DFT results

Σ7 (111) twist grain boundary in fcc Cu by LAK + Landauer transport (remark: the same calculation in r2SCAN missed its lab check) -> specific resistance 0.103 fΩ m², mean electron reflection probability 10.3 %, Landauer conductance per area 0.9996 ×10¹⁵ S/m²
bcc Mo(001)/O (15.1 atoms/nm²)/bcc Mo(001) interface, listed from the bottom up, close-packed rows parallel by PBEsol + Landauer transport (remark: the same calculation in r2SCAN missed its lab check on sharp joins of pure metals; an idealized interface; a lower structure may exist) -> specific resistance 2.14 fΩ m², mean electron reflection probability 73.2 %, Landauer conductance per area 0.3419 ×10¹⁵ S/m²
(111) fcc Cu/(001) C49 HfSi$_{2}$ heterojunction, listed from the bottom up, matched at 19:4 surface cells, strained by up to 1.9%, each crystal's close-packed rows turned from the last one's by 1° by PBEsol+SOC + Landauer transport (remark: the same calculation in r2SCAN missed its lab check on sharp joins of pure metals; an idealized interface; may not be converged) -> specific resistance 5.19 fΩ m², mean electron reflection probability (incident from the lower Cu) 87.0 %, mean electron reflection probability (incident from the upper HfSi2) 64.3 %, Landauer conductance per area 0.1457 ×10¹⁵ S/m²
Σ21 (4-21)[11-2] symmetric tilt grain boundary in bcc W by PBEsol+SOC + Landauer transport (remark: the same calculation in r2SCAN missed its lab check) -> specific resistance 1.65 fΩ m², mean electron reflection probability 56.5 %, Landauer conductance per area 0.3433 ×10¹⁵ S/m²
twin boundary on (131) in C54 TiSi$_{2}$, with a the shortest axis and c the longest by r2SCAN + Landauer transport (remark: this method missed its lab check on pure metals' clean boundaries) -> specific resistance 1.93 fΩ m², mean electron reflection probability 54.7 %, Landauer conductance per area 0.2831 ×10¹⁵ S/m²
asymmetric 35.4° grain boundary (1 -4 1)/(-11 -4 5) (Σ27) in CsCl-type ScAl by LAK + Landauer transport (remark: the same calculation in r2SCAN missed its lab check on pure metals' clean boundaries; a lower structure may exist; may depend on the cell's size) -> specific resistance 4.19 fΩ m², mean electron reflection probability 61.1 %, Landauer conductance per area 0.1457 ×10¹⁵ S/m²
hcp-Ru(0001)/CrB-type-HfAl(001) interface, listed from the bottom up, matched at 8:3 surface cells, strained by up to 2%, close-packed rows parallel by PBEsol + Landauer transport (remark: the same calculation in r2SCAN missed its lab check on sharp joins of pure metals; an idealized interface) -> specific resistance 2.66 fΩ m², mean electron reflection probability (incident from the lower Ru) 85.6 %, mean electron reflection probability (incident from the upper HfAl) 41.5 %, Landauer conductance per area 0.2389 ×10¹⁵ S/m²
Σ61 (650)[001] symmetric tilt grain boundary in fcc Rh by r2SCAN + Landauer transport (remark: this method missed its lab check; a lower structure may exist; may depend on the cell's size; may not be converged) -> specific resistance 0.178 fΩ m², mean electron reflection probability 29.3 %, Landauer conductance per area 1.646 ×10¹⁵ S/m²
Σ19 (116)[1-10] symmetric tilt grain boundary in fcc Ir by LAK + Landauer transport (remark: the same calculation in r2SCAN missed its lab check; may include another fault beside the boundary; may depend on the cell's size) -> specific resistance 0.672 fΩ m², mean electron reflection probability 57.5 %, Landauer conductance per area 0.8557 ×10¹⁵ S/m²
the fcc Rh(111) / L10 TiAl(101) junction, listed from the bottom up, matched at 13:6 surface cells, strained by up to 1%, each crystal's close-packed rows turned from the last one's by 16° by r2SCAN + Landauer transport (remark: this method missed its lab check on sharp joins of pure metals; an idealized interface; may not be converged; its magnetic state is unsure) -> specific resistance 1.58 fΩ m², mean electron reflection probability (incident from the lower Rh) 83.4 %, mean electron reflection probability (incident from the upper TiAl) 32.5 %, Landauer conductance per area 0.3657 ×10¹⁵ S/m²
the Σ17 (334)[1-10] symmetric tilt grain boundary in fcc Al by PBEsol + Landauer transport (remark: the same calculation in r2SCAN missed its lab check) -> specific resistance 0.279 fΩ m², mean electron reflection probability 29.1 %, Landauer conductance per area 1.045 ×10¹⁵ S/m²
bcc Mo(001) / Si-terminated fluorite CoSi2(001) junction, listed from the bottom up, matched at 13:9 surface cells, strained by up to 0.4%, each crystal's close-packed rows turned from the last one's by 34° by LAK + Landauer transport (remark: the same calculation in r2SCAN missed its lab check on sharp joins of pure metals; an idealized interface) -> specific resistance 3.65 fΩ m², mean electron reflection probability (incident from the lower Mo) 82.4 %, mean electron reflection probability (incident from the upper CoSi2) 72.5 %, Landauer conductance per area 0.2121 ×10¹⁵ S/m²
NiSi(010)/B/NiSi(010) sandwich (MnP-type NiSi, 7 B atoms per nm²), listed from the bottom up, close-packed rows parallel by r2SCAN + Landauer transport (remark: this method missed its lab check on sharp joins of pure metals; an idealized interface) -> specific resistance 1.61 fΩ m², mean electron reflection probability 47.4 %, Landauer conductance per area 0.2934 ×10¹⁵ S/m²
(30$\bar{3}$7)[1$\bar{2}$10] STGB in hcp Ru by PBEsol + Landauer transport (remark: the same calculation in r2SCAN missed its lab check) -> specific resistance 0.586 fΩ m², mean electron reflection probability 50.5 %, Landauer conductance per area 0.8618 ×10¹⁵ S/m²
(312) twin boundary in θ-CuAl2 by PBEsol + Landauer transport (remark: the same calculation in r2SCAN missed its lab check on pure metals' clean boundaries; may include another fault beside the boundary) -> specific resistance 0.711 fΩ m², mean electron reflection probability 41.4 %, Landauer conductance per area 0.5822 ×10¹⁵ S/m²
Ir2Si-terminated MnP-type IrSi(101) / 7.3 F atoms per nm² / Ir2Si-terminated MnP-type IrSi(101) junction, listed from the bottom up, close-packed rows parallel, the two leads twinned by PBEsol+SOC + Landauer transport (remark: the same calculation in r2SCAN missed its lab check on sharp joins of pure metals; an idealized interface; may not be converged; a lower structure may exist) -> specific resistance 8.70 fΩ m², mean electron reflection probability 68.4 %, Landauer conductance per area 0.07868 ×10¹⁵ S/m²
asymmetric 40.5° grain boundary (5 -14 3)/(-5 -13 6) (Σ23) in CsCl-type NiAl by LAK + Landauer transport (remark: the same calculation in r2SCAN missed its lab check on pure metals' clean boundaries) -> specific resistance 0.826 fΩ m², mean electron reflection probability (incident from the (5 -14 3) grain) 45.1 %, mean electron reflection probability (incident from the (-5 -13 6) grain) 46.4 %, Landauer conductance per area 0.5533 ×10¹⁵ S/m²
the antiphase boundary on (1 0 0) with displacement vector 1/3[0 0 1] in C11b MoSi2 by LAK + Landauer transport (remark: the same calculation in r2SCAN missed its lab check on pure metals' clean boundaries; sensitive to the cell, as the crystal has few channels) -> specific resistance 10.9 fΩ m², mean electron reflection probability 52.2 %, Landauer conductance per area 0.04769 ×10¹⁵ S/m²
hcp Ru(0001) / Hf-terminated CuAl2-type Hf2Si(110) junction, listed from the bottom up, matched at 4:1 surface cells, strained by up to 2.3%, each crystal's close-packed rows turned from the last one's by 27° by LAK + Landauer transport (remark: the same calculation in r2SCAN missed its lab check on sharp joins of pure metals; an idealized interface) -> specific resistance 5.60 fΩ m², mean electron reflection probability (incident from the lower Ru) 92.5 %, mean electron reflection probability (incident from the upper Hf2Si) 52.2 %, Landauer conductance per area 0.1292 ×10¹⁵ S/m²
bcc Mo(110) / C11b WSi2(110) junction, listed from the bottom up, matched at 10:4 surface cells, strained by up to 0.7%, each crystal's close-packed rows turned from the last one's by 5° by LAK + Landauer transport (remark: the same calculation in r2SCAN missed its lab check on sharp joins of pure metals; an idealized interface; sensitive to the cell, as the crystal has few channels; a lower structure may exist) -> specific resistance 9.23 fΩ m², mean electron reflection probability (incident from the lower Mo) 93.3 %, mean electron reflection probability (incident from the upper WSi2) 43.4 %, Landauer conductance per area 0.07409 ×10¹⁵ S/m²
fcc Cu(111)/hcp Ru(0001) (7 atomic layers)/fcc Cu(111) stack, listed from the bottom up, matched at 13:12:13 surface cells, strained by up to 1.8%, each crystal's close-packed rows turned from the last one's by 16° then 16°, the two leads aligned by PBEsol + Landauer transport (remark: the same calculation in r2SCAN missed its lab check on sharp joins of pure metals; an idealized interface) -> specific resistance 1.86 fΩ m², mean electron reflection probability 67.4 %, Landauer conductance per area 0.3621 ×10¹⁵ S/m²
CsCl-type RhAl(110) / about 10 Å of melt-quenched TiN / CsCl-type RhAl(110) junction, the lowest in energy of 3 small samples, listed from the bottom up, close-packed rows parallel by r2SCAN + Landauer transport (remark: this method missed its lab check on sharp joins of pure metals; a learned potential made the glass) -> specific resistance 10.8 fΩ m², mean electron reflection probability 81.8 %, Landauer conductance per area 0.07575 ×10¹⁵ S/m²
structure with 4 atomic layers of rocksalt TiN (001) sandwiched between hcp ruthenium (0001) leads, listed from the bottom up, matched at 16:11:16 surface cells, strained by up to 2.1%, each crystal's close-packed rows turned from the last one's by 4° then 4° by PBEsol + Landauer transport (remark: the same calculation in r2SCAN missed its lab check on sharp joins of pure metals; an idealized interface) -> specific resistance 1.67 fΩ m², mean electron reflection probability 73.8 %, Landauer conductance per area 0.4407 ×10¹⁵ S/m²
(0001) hcp Ru/(110) bcc Mo heterojunction, the lowest in energy of 3 small samples, listed from the bottom up, matched at 15:14 surface cells, strained by up to 1.4%, each crystal's close-packed rows turned from the last one's by 11°, with about 50% of the atoms exchanged at random between the two interfacial planes by PBEsol + Landauer transport (remark: the same calculation in r2SCAN missed its lab check on sharp joins of pure metals; the mixing is imposed, and needn't be stable) -> specific resistance 0.879 fΩ m², mean electron reflection probability (incident from the lower Ru) 62.0 %, mean electron reflection probability (incident from the upper Mo) 48.5 %, Landauer conductance per area 0.6286 ×10¹⁵ S/m²
the fcc Cu(111) / fcc Ir(111) junction, listed from the bottom up, matched at 16:13 surface cells, strained by up to 1.6%, each crystal's close-packed rows turned from the last one's by 14° by LAK + Landauer transport (remark: the same calculation in r2SCAN missed its lab check; an idealized interface) -> specific resistance 0.604 fΩ m², mean electron reflection probability (incident from the lower Cu) 32.4 %, mean electron reflection probability (incident from the upper Ir) 58.5 %, Landauer conductance per area 0.7526 ×10¹⁵ S/m²
L1_2 Al$_{3}$Sc(111)/F/L1_2 Al$_{3}$Sc(111) junction with 3.5 F atoms/nm², listed from the bottom up, close-packed rows parallel, the two leads aligned by LAK + Landauer transport (remark: the same calculation in r2SCAN missed its lab check on sharp joins of pure metals; an idealized interface) -> specific resistance 1.90 fΩ m², mean electron reflection probability 50.7 %, Landauer conductance per area 0.2662 ×10¹⁵ S/m²
Σ27 (115)[1-10] symmetric tilt grain boundary in CsCl-type RhAl by r2SCAN + Landauer transport (remark: this method missed its lab check on pure metals' clean boundaries; may not be converged) -> specific resistance 4.57 fΩ m², mean electron reflection probability 67.6 %, Landauer conductance per area 0.1479 ×10¹⁵ S/m²
Σ17 (334)[1-10] symmetric tilt grain boundary in CsCl-type RuAl by r2SCAN + Landauer transport (remark: this method missed its lab check on pure metals' clean boundaries) -> specific resistance 0.942 fΩ m², mean electron reflection probability 56.6 %, Landauer conductance per area 0.6008 ×10¹⁵ S/m²